Simulation summary

- Pu2ON in R-3m: r²SCAN calculated Eg (with SOC) 0.00 eV
- Ti₂MnIr₂ZnAl₂ in P4̄m2, No. 115: r²SCAN magnetic moment per atom 0.00 μB per atom
- GdIn in P4/mmm, No. 123: r²SCAN ⟨V_Bader⟩(Gd) 21.4 Å^3, ⟨V_Bader⟩(In) 32.5 Å^3
- NiRh₂PtAl₄ in R3̄m, No. 166: r²SCAN principal EFG component Vzz at the Ni site -0.44 ×10²¹ V/m², Ni-site field-gradient asymmetry parameter 0.00, magnitude of the Ni quadrupole coupling constant 1.74 MHz, highest Ni NQR frequency 0.871 MHz, principal EFG component Vzz at the Rh site -0.28 ×10²¹ V/m², Rh-site field-gradient asymmetry parameter 0.00
- TiAl₅ in P6₃22, No. 182: r²SCAN magnetic moment per atom 0.23 μB per atom
- CdP₂ in P2₁/c, No. 14: r²SCAN nearest-neighbour P–P distance 2.19 Å, Cd–P nearest-neighbor distance 2.54 Å
- BiSbTe₂ in P3m1, No. 156: r2SCAN+rVV10 G 16.0 GPa, tensile modulus 40.5 GPa, Poisson ratio (ν) 0.27, crystal density 7.08 g/cc, bulk modulus 27.8 GPa, A^U 0.29
- Ca₃Au₂Sn₂ in C2/m, No. 12: r²SCAN (remark: metallic, and in good metals electrons carry most of the heat) ratio of bulk to shear moduli (K/G) 1.99, P-wave velocity VP 3.54 km/s, vt 1.94 km/s, average speed of sound 2.16 km/s, Debye temperature 215 K, κ_min 0.46 W/(m·K)
- Ni₄Al₃Ge in R3, No. 146: r²SCAN reflectance (λ = 450 nm) 51 %, reflectance (λ = 550 nm) 50 %, reflectance (λ = 633 nm) 54 %, reflectance (λ = 650 nm) 52 %
- Ba₂Pt₃CuGa₄ in P4̄m2, No. 115: r²SCAN principal EFG component Vzz at the Ba site -1.99 ×10²¹ V/m², Ba-site field-gradient asymmetry parameter 0.50, magnitude of the Ba quadrupole coupling constant 11.3 MHz, highest Ba NQR frequency 5.89 MHz, principal EFG component Vzz at the Cu site 4.35 ×10²¹ V/m², Cu-site field-gradient asymmetry parameter 0.00
- Sc₆As₂P₃Te in C2/m, No. 12: r²SCAN ⟨V_Bader⟩(Sc) 11.0 Å^3, ⟨V_Bader⟩(As) 30.2 Å^3, ⟨V_Bader⟩(P) 28.3 Å^3, ⟨V_Bader⟩(Te) 33.5 Å^3
- TiTa₃Fe₈ in R3m, No. 160: r²SCAN ρλ product along the least favorable axis 17.1 ×10⁻¹⁶ Ω m², spin polarisation of the current -15 %
- Ce₂Ni₃ZnSi₄ in P4̄m2, No. 115: r²SCAN n(Ce 5d) per atom summed over filled states 2.7, DOS-weighted average of E − EF over occupied Ce 5d states -3.01 eV, n(Ce 4f) per atom summed over filled states 1.1, DOS-weighted average of E − EF over occupied Ce 4f states -0.65 eV, n(Ni 3d) per atom summed over filled states 8.8, DOS-weighted average of E − EF over occupied Ni 3d states -2.38 eV
- InTa₃S₆ in P6₃/mcm, No. 193: HSE calculated Eg (with SOC) 0.00 eV
- Ni₆GaAs in P4/mmm, No. 123: HSE largest sphere-integrated Ni moment magnitude 0.77 μ_B
- La3IrAu in Cmcm: r²SCAN volume 30.4 A^3/atom